Simulation summary

| Compound | Space group | Functional | Result |
|---|---|---|---|
| tetragonal IrCsGe | #129 | r²SCAN+rVV10 | density of states at the Fermi level with spin-orbit coupling 0.41 per eV per atom |
| ScHfZr14 | Amm2 | DFT (r2SCAN) | density of states at the Fermi level with spin-orbit coupling 0.97 per eV per atom; E_coh (SOC) 5.45 eV per atom |
| tetragonal GaNi₆Te₂ | #107 | DFT (r2SCAN) | density of states at the Fermi level with spin-orbit coupling 0.53 per eV per atom |
| cubic SnMoNb₆ | #200 | DFT (r2SCAN) | density of states at the Fermi level with spin-orbit coupling 0.64 per eV per atom |
| tetragonal Co₂NpGe₂ | #139 | DFT (r2SCAN) | density of states at the Fermi level with spin-orbit coupling 0.52 per eV per atom |
| monoclinic Hf₄N₃ | #12 | DFT (r2SCAN) | density of states at the Fermi level with spin-orbit coupling 0.38 per eV per atom; E_coh (SOC) 7.13 eV per atom |
| trigonal Zn₉Au₄Ag₂ | #164 | DFT (r2SCAN) | density of states at the Fermi level with spin-orbit coupling 0.18 per eV per atom |
| tetragonal PtIrY₂C | #123 | DFT (r2SCAN) | density of states at the Fermi level with spin-orbit coupling 0.38 per eV per atom; E_coh (SOC) 6.30 eV per atom |
| trigonal CuPt₄Pd₇ | #164 | DFT (r2SCAN) | density of states at the Fermi level with spin-orbit coupling 1.48 per eV per atom |
| rhombohedral Au₂RhBa₆S | #146 | DFT (r2SCAN) | density of states at the Fermi level with spin-orbit coupling 0.71 per eV per atom |
| tetragonal Al₃AuNi₂ | #123 | DFT (r2SCAN) | density of states at the Fermi level with spin-orbit coupling 0.30 per eV per atom |
| orthorhombic Pb₄CdRb₃ | #59 | DFT (r2SCAN) | density of states at the Fermi level with spin-orbit coupling 0.35 per eV per atom |
| monoclinic SnZnAu₂ | #11 | DFT (r2SCAN) | density of states at the Fermi level with spin-orbit coupling 0.33 per eV per atom |
| Ba2AuZn7 | P-4m2 | DFT (r2SCAN) | density of states at the Fermi level with spin-orbit coupling 0.61 per eV per atom |
| tetragonal Be₃Au₄ | #139 | DFT (r2SCAN) | density of states at the Fermi level with spin-orbit coupling 0.21 per eV per atom |
| tetragonal Pt₃RhY₂Si₄ | #115 | DFT (r2SCAN) | density of states at the Fermi level with spin-orbit coupling 0.40 per eV per atom; E_coh (SOC) 5.93 eV per atom |